Simulation summary

LDA (VWN) gives MgIrGa [I4mm] (+1% isotropic strain within the (001) plane) a density of states within about 0.2 eV of the Fermi level of 0.444 states/eV per atom and a mean Fermi velocity of 3.478 10⁵ m/s.

AM05+SOC predicts that LaFe2Al [R-3m] has a density of states within about 0.2 eV of the Fermi level of 0.834 states/eV per atom, a largest spin moment on one atom of 1.875 μB and a largest orbital moment on one atom, in size of 0.048 μB.

HISS gives CaCu4As2 [R-3m] (+4.5% shear strain between [0001] and [1-100]) a density of states within about 0.2 eV of the Fermi level of 0.080 states/eV per atom, an energy relative to the unstrained cell of 2.357 meV/atom and a shear stress of 1.101 GPa.

r2SCAN predicts that TiTaRuAl5 [P4/mmm] has a density of states within about 0.2 eV of the Fermi level of 0.614 states/eV per atom.

HSE06 predicts that CaScAu2Ga2 [P-3m1] (fixed SrScAu2Ga2 cell) has a density of states within about 0.2 eV of the Fermi level of 0.365 states/eV per atom.

HSE06 gives TiNbMo [Imma] a density of states within about 0.2 eV of the Fermi level of 0.925 states/eV per atom.

LDA gives Ru2RhAg [Pmmm] a density of states within about 0.2 eV of the Fermi level of 1.214 states/eV per atom and a mean Fermi velocity of 3.437 10⁵ m/s.

PBEsol predicts that PtNiSi2 [Pmc2_1] has a density of states within about 0.2 eV of the Fermi level of 0.231 states/eV per atom.